When intermetallic Mn3FePd2 [P4/mmm] is calculated with DFT (PBEsol), the density of states N(E) averaged over approximately EF ± 0.2 eV is 0.793 states/eV per atom, the spin polarization around the Fermi energy is 20.34 %, the largest single-site spin moment (m_max) is 3.758 μ_B, the E_MAE (easy axis > 0) is 0.032 meV/atom, the magnetocrystalline anisotropy constant K (K > 0 for an easy axis) is 0.398 MJ/m³ and the local orbital moment on the most magnetic species is 0.014 μ_B. When intermetallic TiNi6Bi [P4/mmm] is calculated with DFT (PBEsol), the density of states N(E) averaged over approximately EF ± 0.2 eV is 0.529 states/eV per atom.